Computed values

1. tungsten oxytetrafluoride (WOF4) in I4, #79: r²SCAN+rVV10 and r²SCAN elastic stiffness C16 2.8 GPa
2. CdCu2GeSe2S2 in C2, #5: DFT (r2SCAN) elastic stiffness C44 38.4 GPa, elastic stiffness C55 23.4 GPa, elastic stiffness C66 38.8 GPa, elastic stiffness C15 -11.7 GPa, elastic stiffness C25 -0.8 GPa, elastic stiffness C35 7.4 GPa
3. Ga4BaO7 in Pmn21, #31: DFT (r2SCAN) elastic stiffness C11 81.3 GPa, elastic stiffness C12 27.5 GPa, elastic stiffness C13 19.6 GPa, elastic stiffness C22 80.8 GPa, elastic stiffness C23 21.7 GPa, elastic stiffness C33 73.8 GPa
4. Cd4MgSe5 in I-4, #82: r²SCAN+rVV10 and r²SCAN elastic stiffness C11 69.2 GPa, elastic stiffness C12 42.8 GPa, elastic stiffness C13 47.9 GPa, elastic stiffness C33 64.3 GPa, elastic stiffness C44 22.1 GPa, elastic stiffness C66 17.1 GPa
5. BaVS3 in Cc: r²SCAN and HSE06 elastic stiffness C46 0.8 GPa
6. SrBaSiO4 in P212121, #19: DFT (r2SCAN) elastic stiffness C11 145 GPa, elastic stiffness C12 47.1 GPa, elastic stiffness C13 51.5 GPa, elastic stiffness C22 190 GPa, elastic stiffness C23 49.8 GPa, elastic stiffness C33 159 GPa
7. SrHfGe2O7 in C2: DFT (r2SCAN) elastic stiffness C11 239 GPa, elastic stiffness C12 77.1 GPa, elastic stiffness C13 99.4 GPa, elastic stiffness C22 157 GPa, elastic stiffness C23 109 GPa, elastic stiffness C33 196 GPa
8. MoCrAlO6 in P42nm, #102: r²SCAN+U and HSE06 elastic stiffness C11 309 GPa, elastic stiffness C12 209 GPa, elastic stiffness C13 140 GPa, elastic stiffness C33 477 GPa, elastic stiffness C44 126 GPa, elastic stiffness C66 227 GPa
9. Sr3BaSb2O in I4mm, #107: r²SCAN+rVV10 and r²SCAN elastic stiffness C11 88.3 GPa, elastic stiffness C12 25.1 GPa, elastic stiffness C13 23.2 GPa, elastic stiffness C33 64.2 GPa, elastic stiffness C44 23.2 GPa, elastic stiffness C66 38.7 GPa
10. BiCa4PO in I4mm, #107: DFT (r2SCAN) elastic stiffness C11 112 GPa, elastic stiffness C12 30.1 GPa, elastic stiffness C13 25.1 GPa, elastic stiffness C33 94.0 GPa, elastic stiffness C44 35.0 GPa, elastic stiffness C66 42.8 GPa
11. Lu(CH3ON)2(HCO2)3 in C2: DFT (r2SCAN) elastic stiffness C11 81.6 GPa, elastic stiffness C12 33.4 GPa, elastic stiffness C13 31.1 GPa, elastic stiffness C22 47.0 GPa, elastic stiffness C23 27.3 GPa, elastic stiffness C33 70.4 GPa
12. Sc2Ba3Ge4O14 in C2, #5: DFT (r2SCAN) elastic stiffness C46 -2.9 GPa
13. NiFeV4O12 in C2: r²SCAN+U and HSE06 elastic stiffness C11 116 GPa, elastic stiffness C12 51.1 GPa, elastic stiffness C13 48.1 GPa, elastic stiffness C22 93.5 GPa, elastic stiffness C23 40.4 GPa, elastic stiffness C33 119 GPa
14. wurtzstannite HgCu2GeS4: DFT (r2SCAN) elastic stiffness C11 117 GPa, elastic stiffness C12 59.4 GPa, elastic stiffness C13 49.0 GPa, elastic stiffness C22 111 GPa, elastic stiffness C23 46.2 GPa, elastic stiffness C33 146 GPa
15. Ga4Se3S in P63mc: r²SCAN+rVV10 and r²SCAN elastic stiffness C11 108 GPa, elastic stiffness C12 28.8 GPa, elastic stiffness C13 10.2 GPa, elastic stiffness C33 33.9 GPa, elastic stiffness C44 9.3 GPa
16. As2SO6 in P21212, #18: r²SCAN+rVV10 and r²SCAN elastic stiffness C44 14.9 GPa, elastic stiffness C55 4.6 GPa, elastic stiffness C66 32.0 GPa